Calculated properties

| Compound | Symmetry | Case | Functional | Remark | Result |
|---|---|---|---|---|---|
| AlAs | F-43m | recoiling Al atom, bonded to 4 As, 144-atom cell at 0 K, kicked along [-1 0.15 0.55], 46° from pointing at a bonded neighbour, on a line that passes 1.1 Å from the As atom 4.6 Å ahead, one trajectory after a recoil of 29.7 eV | r2SCAN molecular dynamics | - | recoil atom kinetic energy after 405.86 fs 0.24 eV; recoil atom kinetic energy after 609.39 fs 0.65 eV |
| CF2 adsorbed on fluorinated α-Al2O3(0001) with 5.1 terminal F and 5.1 bridging F per nm² | - | coverage 0.73 per nm², intact | ωB97M-V//r2SCAN+rVV10 | not checked against measurements | adsorption energy (negative if bound) -0.93 eV |
| otherwise hydrogen-saturated 2×1 silicon (001) surface | - | band of the rock of GeH3 bonded to Ge (2 modes per cell) at the reacting site after the step Ge2H6(g) → Ge2H5* + H* (at the two atoms of one dimer (bare Si and bare Si)), 2.4 nm² cell | rev-vdW-DF2 | the product may have lower forms | intensity-weighted band center in the harmonic approximation 441 cm⁻¹ |
| hexagonal BN | - | nearest-neighbor Si(B)–V(B) pair, at the measured lattice, charge -3, spin 1/2, about C1 symmetry | PBEsol on HSE06 geometries | - | net spin magnetization summed over all B sites 0.20 electrons; net spin magnetization summed over all N sites 0.30 electrons; net spin magnetization summed over all Si sites 0.50 electrons |
| amorphous In2O3 | - | O atom (bonded to 4 In; 2.62 Å from the defect) at an O vacancy (charge +2; the missing O was bonded to 4 In; nearest metals In at 2.5 Å, In at 2.5 Å, In at 2.5 Å, In at 2.7 Å and In at 3.5 Å) | r²SCAN | such values missed their lab check; a learned potential made the glass; the sign means little, as η is near 1 | NQCC C_Q for ¹⁷O -1.47 MHz; EFG tensor asymmetry 0.94 |
| amorphous In-Ga-Zn oxide (In:Ga:Zn = 2:3:1) | - | O atom (bonded to 1 In and 2 Ga; 3.02 Å from the defect) at an O vacancy holding two H (charge +2; as one H on metal and a hydroxyl; the missing O was bonded to 1 In and 2 Ga; nearest metals Ga at 1.8 Å, In at 2.2 Å, Ga at 2.5 Å, Ga at 3.4 Å and Ga at 3.8 Å) | r²SCAN | not checked against measurements; a learned potential made the glass; without the cell's charged background, about 0.2 eV higher per unit of positive charge; with the core hole its sign may differ | initial-state O 1s core-level binding energy shift relative to the O average in the defect-free film 0.43 eV; initial-state contribution to the O 1s binding energy shift, referenced to the same atom with no defect present 0.06 eV |
| amorphous 1:1:2 indium-gallium-zinc oxide | - | Zn atom (neighbours O at 1.88, 2.06 and 2.07 Å; H at 1.61 Å; nearest metal Zn at 2.76 Å; 1.61 Å from the defect) at an O vacancy holding two H (charge 0; as two H on metals; the missing O was bonded to 1 In, 1 Ga and 2 Zn; nearest metals In at 2.1 Å, Zn at 2.1 Å, Zn at 2.1 Å, Ga at 2.5 Å and Zn at 3.4 Å) | LAK ΔSCF on r2SCAN geometries | not checked against measurements; a learned potential made the glass | Zn 2p XPS binding energy shift vs. the mean over Zn atoms in the defect-free film 0.17 eV |
| MoP | P-6m2, #187 | (10-11)-oriented surface, WC-type structure, 16.8 Å slab, relaxed in the 1×1 cell, cut between atomic planes 1.75 Å apart, with Mo outermost on one side and P on the other | r²SCAN | r2SCAN probably overstates the clean faces' magnetism | work function Φ (on the side cut with Mo outermost) 5.20 eV; work function Φ (on the side cut with P outermost) 4.92 eV |